Simulation summary

Compound	Case	Functional	Remark	Result
bare ruthenium(0001)	reaction [C2H3O2]* + Ru(tmm)(CO)3 → [C2H3O2]Ru(tmm)(CO)2* + CO (Ru(tmm)(CO)3 = tricarbonyl(trimethylenemethane)ruthenium) at a full inhibitor layer of acetic acid (bound by AcOH → C2H3O2* + ½ H2; 7.6 per nm²), less one molecule per cell,, surface cell area 1.57 nm², p = 10 Pa	transition-state theory on r²SCAN+rVV10	not checked against measurements; an unconfirmed saddle; with estimated vibrations	log10 of the attempt frequency for reaction from the adsorbed state in s⁻¹ at 250 °C 12.5; log10 of the rate constant from the adsorbed state in s⁻¹ at 250 °C -10.3
amorphous Si3N4 with 4.3 NH2 and 4.3 NH per nm²	reaction N-[C2H6ClSi]* + HfCl4 → N-HfCl3* + [C2H6ClSi]Cl at a full inhibitor layer of dichlorodimethylsilane (bound by SiMe2Cl2 + H* → SiC2H6Cl* + HCl; 2.6 per nm²), less one molecule per cell,, 1.16 nm² cell, gas at 10 Pa	transition-state theory on r²SCAN+rVV10	not checked against measurements; an unconfirmed saddle; its edge-sharing tetrahedra may be unusually reactive; one patch of a glass that a learned potential made; the slab has a lower form; with estimated vibrations	log10 of the attempt frequency for reaction from the adsorbed state in s⁻¹ at 250 °C 13.1; log10 of the rate constant from the adsorbed state in s⁻¹ at 250 °C -20.9
bare tungsten(110)	reaction Hf(MeCp)2Me(OMe) → Hf(MeCp)2(OMe)* + Me* (Hf(MeCp)2Me(OMe) = methoxo(methyl)bis(methylcyclopentadienyl)hafnium) at a full inhibitor layer of butylphosphonic acid (bound by BuPO3H2 → PC4H10O3* + ½ H2; 5.4 per nm²), surface cell area 1.48 nm², p = 10 Pa	transition-state theory on r²SCAN+rVV10	not checked against measurements; a surface atom is drawn up, over an unknown barrier; from a constrained structure, not a true saddle; its electronic state is in doubt; the inhibitors move aside, over an unknown barrier; with estimated vibrations	log10 of the attempt frequency for reaction from the adsorbed state in s⁻¹ at 250 °C 9.7; log10 of the rate constant from the adsorbed state in s⁻¹ at 250 °C -104.2
amorphous SiO2 surface with an OH density of 4.1 nm⁻²	reaction O-[C4H12NSi]* + RuCp2 → O-Ru(C5H5)* + [C4H12NSi]C5H5 (RuCp2 = bis(cyclopentadienyl)ruthenium) at a full inhibitor layer of bis(dimethylamino)dimethylsilane (bound by SiMe2(NMe2)2 + H* → SiC4H12N* + C2H7N; 2.1 per nm²), less one molecule per cell,, surface cell area 1.45 nm², p = 10 Pa	transition-state theory on r²SCAN+rVV10	not checked against measurements; a higher saddle may lie on the way; from a constrained structure, not a true saddle; one patch of a glass that a learned potential made; the reference layer relaxed to a lower form; the slab has a lower form; with estimated vibrations	log10 of the attempt frequency for reaction from the adsorbed state in s⁻¹ at 250 °C 11.6; log10 of the rate constant from the adsorbed state in s⁻¹ at 250 °C -23.5
bare copper(111)	reaction [C5H4N]* + Hf(NMe2)4 → NMe2* + [C5H4N]Hf(NMe2)3* (Hf(NMe2)4 = tetrakis(dimethylamido)hafnium) at a full inhibitor layer of pyridine (bound by pyridine → C5H4N* + ½ H2; 4.7 per nm²), less one molecule per cell,, surface cell area 1.48 nm², p = 10 Pa	transition-state theory on r²SCAN+rVV10	not checked against measurements; from a constrained structure, not a true saddle; with estimated vibrations	log10 of the attempt frequency for reaction from the adsorbed state in s⁻¹ at 250 °C 9.9; log10 of the rate constant from the adsorbed state in s⁻¹ at 250 °C -12.0
amorphous HfO2 surface with an OH density of 6.7 nm⁻²	reaction Ru(tmm)(CO)3 → Ru(tmm)(CO)2* + CO (Ru(tmm)(CO)3 = tricarbonyl(trimethylenemethane)ruthenium) at a full inhibitor layer of butanethiol (bound by BuSH + OH* → C4H9S* + H2O; 3.3 per nm²), surface cell area 1.19 nm², p = 10 Pa	transition-state theory on r²SCAN+rVV10	not checked against measurements; a structure isn't fully relaxed; from a constrained structure, not a true saddle; one patch of a glass that a learned potential made; with estimated vibrations	log10 of the attempt frequency for reaction from the adsorbed state in s⁻¹ at 250 °C 13.2; log10 of the rate constant from the adsorbed state in s⁻¹ at 250 °C -23.5
bare (100) face of TiN	reaction Et2S → C4H9S* + H* (by C-H scission, with the H going to the surface's N; Et2S = diethyl sulfide), surface cell area 1.16 nm², p = 10 Pa	transition-state theory on r²SCAN+rVV10	this method missed its lab check on sticking probabilities; with estimated vibrations	log10 of the attempt frequency for reaction from the adsorbed state in s⁻¹ at 250 °C 14.3; log10 of the rate constant from the adsorbed state in s⁻¹ at 250 °C 3.7
amorphous Al2O3 surface with an OH density of 7.2 nm⁻²	reaction O-H* + MoO2Cl2 → O-MoO2Cl* + HCl at a full inhibitor layer of 1-octanethiol (bound by OctSH + OH* → C8H17S* + H2O; 4.5 per nm²), surface cell area 1.11 nm², p = 10 Pa	transition-state theory on r²SCAN+rVV10	not checked against measurements; an unconfirmed saddle; one patch of a glass that a learned potential made; the slab has a lower form; with estimated vibrations	log10 of the attempt frequency for reaction from the adsorbed state in s⁻¹ at 400 °C 12.4; log10 of the rate constant from the adsorbed state in s⁻¹ at 400 °C -0.1